* Th2NiIr in No. 11: phonons alone in r2SCAN, at 300 K electron mean free path λ at room temperature (r2SCAN) 8.0 nm